DFT results

r2SCAN+rVV10 run on H-terminated Ge(001)-(2×1), reaction H* + H* → H2(g) (recombinative desorption) at the two atoms of one dimer (Ge-H and Ge-H), periodic surface cell, 2.56 nm² finished: ZPE correction to the barrier = -0.12 eV, ZPE contribution to the reaction energy, taken to the separated products = -0.13 eV
r2SCAN+rVV10 run on otherwise H-terminated 4H-SiC(0001), reaction H(g) + CH3* → CH4(g) (abstraction by a radical) at a surface Si atom, co-adsorbed H on an adjacent Si, slab supercell with 0.98 nm² surface area per side finished: difference in zero-point energy between the transition state and the adsorbed state = 0.06 eV, ZPE correction to the apparent activation barrier, measured from the separated reactants = 0.06 eV, zero-point vibrational energy (ZPVE) correction to the adsorption energy of the reactant before it reacts = 0.01 eV, ZPE(separated products) − ZPE(separated reactants) = 0.20 eV
r2SCAN+rVV10 run on amorphous InGaZnO4 with 6.9 OH groups per square nanometer, reaction O-H* + O-AlEt2* → (O)2AlEt* + C2H6 (later ligand exchange; following O-H* + AlEt3 → O-AlEt2* + C2H6; the grafted Al is bonded to one O and one OH of the surface), periodic surface cell, 1.16 nm² (remark: one patch of a glass that a learned potential made; other bonds change too; the saddle covers only part of the step) finished: zero-point correction to the activation barrier, from the start of the path = -0.10 eV
r2SCAN+rVV10 run on Si(100)-(2×1) slab fully Cl-capped at the dimers, one Cl per dimer atom, etch step (*Si)2(*SiCl)GeCl + HCl(g) → (*Si)2GeCl2 + *SiHCl (HCl breaking the Ge-Si dimer bond; Ge in place of the reacting Si atom), 1.18 nm^2 surface supercell finished: ZPVE correction to the activation barrier from the adsorbed state = -0.09 eV, zero-point vibrational energy correction to the TS energy, with separated reactants as the zero of energy = -0.06 eV, ΔZPE_ads (before reaction) = 0.03 eV, ZPE(product) − ZPE(separated reactants) = 0.07 eV
r2SCAN+rVV10 run on alpha-cristobalite SiO2 (101) surface, single silanol coverage 4.9 /nm², reaction O-SiHCl2* + H2O + H2O → O-SiHCl(OH)* + HCl + H2O (co-reactant's ligand exchange; following O-H* + SiHCl3 → O-SiHCl2* + HCl; the grafted Si is bonded to one O of the surface), periodic surface cell, 1.63 nm² finished: difference in zero-point energy between the transition state and the adsorbed state = -0.06 eV, ZPE correction to the apparent activation barrier, measured from the separated reactants = 0.18 eV, zero-point correction to the co-adsorption energy of both molecules before reaction = 0.23 eV, ZPE(separated products) − ZPE(separated reactants) = -0.02 eV
r2SCAN+rVV10 run on otherwise clean Si(001)-2×1, with one Ge atom just under the site, reaction BH2* → BH* + H* (decomposition of an adsorbed fragment; the group's H moves to a surface Si atom that is three or more bonds from its site, and its B atom bonds to a surface Si atom that is two bonds from its site) at the two atoms of one dimer (Si-BH2 and Si-H), 2.36 nm² cell (remark: a structure isn't fully relaxed; the surface rearranged as it relaxed) finished: ZPE correction to the barrier = -0.12 eV
r2SCAN+rVV10 run on amorphous Ta2O5 with 4.7 OH groups per square nanometer, reaction O-H* + TiCl4 → O-TiCl3* + HCl (first ligand exchange), periodic surface cell, 1.27 nm² (remark: one patch of a glass that a learned potential made) finished: difference in zero-point energy between the transition state and the adsorbed state = -0.08 eV, ZPE correction to the apparent activation barrier, measured from the separated reactants = -0.07 eV, zero-point vibrational energy (ZPVE) correction to the adsorption energy of the reactant before it reacts = 0.01 eV, ZPE(separated products) − ZPE(separated reactants) = -0.12 eV
r2SCAN+rVV10 run on bare monoclinic HfO2(001), etch step *Hf + *OH + HBr(g) → *Hf-Br + H2O(g) (HBr turning OH into H2O; once the site has reacted with 1 HBr), 1.06 nm² cell (remark: the reference surface relaxed to a lower form; the saddle covers only a later part of the step; the surface is metastable, as it has a lower form) finished: ZPVE correction to the activation barrier from the adsorbed state = -0.05 eV, zero-point vibrational energy correction to the TS energy, with separated reactants as the zero of energy = 0.00 eV
r2SCAN+rVV10 run on β-Si3N4(0001) with 6.0 surface NH2 and 6.0 surface NH species per square nanometre, reaction N-Zr(C5H5)(NMe2)2* + NH3 → N-Zr(C5H5)(NH2)(NMe2)* + HNMe2 (co-reactant's ligand exchange; following N-H* + ZrCp(NMe2)3 → N-Zr(C5H5)(NMe2)2* + HNMe2; the grafted Zr is bonded to one NH of the surface), periodic surface cell, 1.50 nm² finished: difference in zero-point energy between the transition state and the adsorbed state = -0.15 eV, ZPE correction to the apparent activation barrier, measured from the separated reactants = -0.02 eV, zero-point vibrational energy (ZPVE) correction to the adsorption energy of the reactant before it reacts = 0.13 eV, ZPE(separated products) − ZPE(separated reactants) = 0.02 eV
r2SCAN+rVV10 run on surface-fluorinated α-Al2O3(0001), 10.2 F nm⁻², ligand transfer F* + Al(CH3)3 → CH3* + AlF(CH3)2, which hands CH3 to a top Al atom (originally bonded to 2 O and 2 F), 1.37 nm^2 surface supercell (remark: the saddle may be that of another motion; the starting site has a lower form) finished: ZPVE correction to the activation barrier from the adsorbed state = -0.03 eV, zero-point vibrational energy correction to the TS energy, with separated reactants as the zero of energy = 0.07 eV